dissociation of an isolated Al(SiH<sub>3</sub>)Cl<sub>2</sub> molecule into Al(SiH<sub>3</sub>)Cl and Cl⁻ upon capture of a free electron / r2SCAN-D4//ωB97X-D3(BJ) (remark: not checked against measurements) / thermochemical threshold energy at 0 K 1.35 eV
gas-phase dissociation MoCl(NCMe)2 → Mo(NCMe)2 + Cl, NCMe: acetonitrile / ωB97M-V//ωB97X-D3(BJ) (remark: not checked against measurements) / bond dissociation energy at 0 K 4.46 eV